cubic ZrO2 (Fm-3m): calculated and measured properties

Young's modulus
- calculated, PET-OMat-S (machine-learned potential): 273.1 GPa
- calculated, vdW-DF-cx: 293.3 GPa
- calculated, PBE: 271.5 GPa
- calculated, PET-MAD-S 1.6 (machine-learned potential): 337.4 GPa
- calculated, LDA: 306.6 GPa
- calculated, LAK: 286.1 GPa
- calculated, AM05: 290.3 GPa
- calculated, PET-OMAD-S (machine-learned potential): 293.7 GPa
- calculated, MACE-MPA-0 (machine-learned potential): 219.9 GPa
- calculated, optB88-vdW: 289.5 GPa
- calculated, PBEsol: 289.1 GPa
- calculated, r2SCAN: 302 GPa
- calculated, r2SCAN+rVV10: 306 GPa
- calculated, rVV10+U: 268.7 GPa
- lab: 210 GPa (cubic)
- lab: 200 GPa (cubic, ceramic, 293 K)

C11
- calculated, vdW-DF-cx: 547.2 GPa
- calculated, AM05: 546.5 GPa
- calculated, r2SCAN+rVV10: 561.5 GPa
- calculated, PET-MAD-S 1.6 (machine-learned potential): 569.1 GPa
- calculated, LDA: 573.6 GPa
- calculated, rVV10+U: 514.8 GPa
- calculated, optB88-vdW: 533 GPa
- calculated, MACE-MPA-0 (machine-learned potential): 509.4 GPa
- calculated, PBE: 519.9 GPa
- calculated, PBEsol: 548.9 GPa
- calculated, LAK: 546.8 GPa
- calculated, rigid-ion Morse (force field): 673 GPa
- calculated, r2SCAN: 563.6 GPa
- calculated, SevenNet-0 (machine-learned potential): 445.3 GPa
- lab: 410 GPa (cubic, single crystal, Y2O3-stabilised, 4-20 wt% Y2O3)

Lattice constant a
- calculated, PBEsol: 5.064 Å
- calculated, B3LYP: 5.117 Å
- calculated, rev-vdW-DF2: 5.095 Å
- calculated, PBE0: 5.071 Å
- calculated, r2SCAN: 5.089 Å
- calculated, HSE06: 5.07 Å
- calculated, RPBE: 5.15 Å
- calculated, PBE: 5.117 Å
- calculated, LDA: 5.034 Å
- calculated, BEEF-vdW: 5.132 Å
- calculated, vdW-DF3-opt2: 5.089 Å
- calculated, BLYP: 5.165 Å
- calculated, revTPSS: 5.097 Å
- calculated, LAK: 5.133 Å
- lab: 5.07 Å (fluorite)
- lab: 5.09 Å (cubic fluorite, extrapolated to 0 K)
- lab: 5.08 Å (fluorite)

Electronic dielectric constant
- calculated, PBEsol+U: 5.865
- calculated, PBEsol: 5.848
- calculated, r2SCAN+D3(BJ): 5.309
- calculated, r2SCAN shifted to the HSE06 gap: 4.84
- calculated, LDA: 5.802
- calculated, r2SCAN+D3(BJ)-ATM: 5.315
- calculated, HSE06: 4.91
- calculated, PBE: 5.806
- calculated, r2SCAN: 5.32
- lab: 4.8 (cubic)

C12
- calculated, rigid-ion Morse (force field): 118.1 GPa
- calculated, vdW-DF-cx: 110.3 GPa
- calculated, PBE: 93.85 GPa
- calculated, optB88-vdW: 100.5 GPa
- calculated, LDA: 118.3 GPa
- calculated, PBEsol: 107.2 GPa
- calculated, AM05: 102.5 GPa
- calculated, LAK: 95.47 GPa
- calculated, r2SCAN+rVV10: 111.1 GPa
- calculated, SevenNet-0 (machine-learned potential): 115.9 GPa
- calculated, r2SCAN: 104 GPa
- calculated, MACE-MPA-0 (machine-learned potential): 91.94 GPa
- calculated, rVV10+U: 95.75 GPa
- calculated, PET-MAD-S 1.6 (machine-learned potential): 83.71 GPa
- lab: 110 GPa (cubic, single crystal, Y2O3-stabilised, 4-20 wt% Y2O3)

C44
- calculated, rVV10+U: 60.79 GPa
- calculated, SevenNet-0 (machine-learned potential): 62.36 GPa
- calculated, r2SCAN+rVV10: 72.44 GPa
- calculated, optB88-vdW: 68.69 GPa
- calculated, LAK: 64.4 GPa
- calculated, PET-MAD-S 1.6 (machine-learned potential): 86.53 GPa
- calculated, LDA: 72.3 GPa
- calculated, SevenNet-l3i5 (machine-learned potential): 60.94 GPa
- calculated, MACE-MPA-0 (machine-learned potential): 38.58 GPa
- calculated, PBE: 60.18 GPa
- calculated, PET-OMat-S (machine-learned potential): 62.12 GPa
- calculated, rigid-ion Morse (force field): 111 GPa
- calculated, r2SCAN: 70.1 GPa
- calculated, PBEsol: 66.52 GPa
- lab: 60 GPa (cubic, single crystal)